Q: What does r²SCAN give for Au5Cu2 (space group C2/c)?
A: The plasma frequency is 7.52 eV, the root-mean-square Fermi velocity is 10.8 ×10⁵ m/s, the ρ·λ is 9.76 ×10⁻¹⁶ Ω m², the ωp,min is 7.13 eV, the ωp,max is 7.75 eV and the ρ0λ along the best axis is 9.16 ×10⁻¹⁶ Ω m².